DFT results

InGaZnO4 in the amorphous state, In atom (bonded to 6 O; 3.59 Å from the defect) at interstitial H (charge -1; as H on metal; nearest metals Zn at 1.7 Å, In at 1.9 Å, Zn at 2.4 Å, In at 3.1 Å and Ga at 3.5 Å) / r2SCAN (remark: not checked against measurements; a learned potential made the glass; usually not the lowest form at this charge; without the cell's charged background, about 0.2 eV higher per unit of positive charge; with the core hole its sign may differ) / In 1s BE shift (initial state only) vs. mean In BE of the defect-free film: -0.39 eV / initial-state In 1s core-level binding energy shift relative to the same atom in the defect-free structure: -0.09 eV